Simulation summary

Crystal  Space group  System  Functional  Remark  Result
low quartz (SiO2)  -  Tc-on-Si substitution (TcSi), overall spin moment 2 μB when the defect charge is +1, 1 μB when it is 0  DD-r²SCAN  the spin is unsure; such values missed their lab check  free-to-bound emission linewidth at 0 K (electron capture in charge state +1) 0.59 eV; FWHM at 0 K of the luminescence from hole capture by a centre of charge 0 0.63 eV
Y interstitial in a-TaC  -  inserted into the largest voids, then relaxed, average over sites  PBEsol on r²SCAN geometries  the same calculation in r2SCAN missed its lab check; a learned potential made the glass; an estimate, as the glass settled further at some sites; the glass settled further at some sites; other atoms move most in some hops; single hops understate the barrier to diffusion  E_sol at the saddle point of the easiest hop, referenced to bulk Y 1.12 eV
cubic GaAs  -  Co interstitial (Co_{i}), 1 × 10^20 defects per cm^3, each with charge +1 and 2 unpaired electrons, no phonon scattering by free carriers  PBEsol (partly with r²SCAN force constants) + T-matrix and Boltzmann transport  the same calculation in r2SCAN missed its lab check on dopants that give free carriers; the defect's scattering is probably a little low; leaves out scattering by the defect's spin or reorientation  average phonon-defect scattering rate at 0.5 THz 0.034 ns⁻¹; average phonon-defect scattering rate at 1 THz 0.90 ns⁻¹; average phonon-defect scattering rate at 1.5 THz 16 ns⁻¹; average phonon-defect scattering rate at 2 THz 63 ns⁻¹; average phonon-defect scattering rate at 3 THz 58 ns⁻¹; average phonon-defect scattering rate at 4 THz 7.4 ns⁻¹
baddeleyite (ZrO2)  -  C interstitial (C_{i}), overall spin moment 0 μB when the defect charge is +2, 1 μB when it is +1  DD-r²SCAN  one charge is never the lowest (negative U); from an extrapolated curve; such barriers missed their lab check, and real ones can be far lower  classical electron capture barrier at charge +2 from the configuration coordinate diagram 0.15 eV
a-In–Ga–Zn–O with cation ratio In:Ga:Zn = 3:2:1  -  O atom (bonded to 1 In, 1 Ga and 1 Zn at 1.82 to 2.13 Å), defect-free quenched configuration #8  r²SCAN  such values missed their lab check; a learned potential made the glass  ¹⁷O C_Q 3.21 MHz; EFG asymmetry parameter η 0.77
4-cation-layer rutile (P42/mnm) SnO2(110) slab in vacuum  -  2×1 slab, coverage of 2 HF per 43 Å² on each face  one-shot HSE06 on r²SCAN+rVV10 orbitals and geometries  not checked against measurements  specific surface energy (mean of both faces, relative to the crystal and free HF at 0 K) -0.19 J m-2; relative energy (bulk P42/mnm rutile plus free HF at 0 K taken as zero) -64.0 meV per cation; adsorption energy per HF relative to the bare film (negative if favorable) -1.886 eV
hexagonal La2O3  P-3m1  Bi on La's site, net spin 1 μB at charge +1 and 0 μB at charge 0  DD-r²SCAN + one-dimensional multiphonon theory with HSE06 coupling  one charge is never the lowest (negative U); the host also self-traps holes; from an extrapolated curve; such values missed their lab check badly, and real capture can be far faster  direct multiphonon hole capture cross-section at 300 K, charge state 0 4e-15 cm²
InAl3As4  No. 215  Sn-on-In substitution (SnIn), alloy with an ordered atomic arrangement  r²SCAN with HSE06 band edges  such peaks were too low in GaN; this method missed its lab check on levels  PL peak position for radiative hole capture by the 0 charge state 1.83 eV